Computed values

Q: What does r2SCAN meta-GGA give for Li on Hf's site in HfZrO4 (space group Cmmm) (remark: this charge state isn't settled)?
A: The net atomic charge of Li from Bader analysis, defect charge state 0 is 0.91 e and the net atomic charge of Li from Bader analysis, defect charge state -3 is 0.92 e.

Q: What does r2SCAN+rVV10 give for an interstitial lithium atom (Li_i) in stibnite Sb2S3?
A: The net atomic charge of Li from Bader analysis, defect charge state +1 is 0.88 e.

Q: What does r2SCAN+rVV10 give for an interstitial lithium atom (Li_i) in cristobalite-like GeSe2 (space group #122)?
A: The net atomic charge of Li from Bader analysis, defect charge state +1 is 0.88 e.